First-principles data

Crystal; Symmetry; Method; Magnetic moment per atom [μ_B/atom]
triclinic GaSnTaO6; P-1, triclinic; r2SCAN+rVV10; 0.00
SrPtSe2; Cmcm; r2SCAN; 0.00
ZnPt3S4; P-43n; r2SCAN+rVV10; 0.00
monoclinic Sc2Pd5Bi3; Cm, monoclinic; r2SCAN+rVV10; 0.00